BaSr15Nb8O24N8 [Cm] by DFT-r2SCAN => ρ_calc 5.36 g/cm³, energy above the convex hull of competing phases 3 meV/atom, cohesive energy of the solid 6.02 eV per atom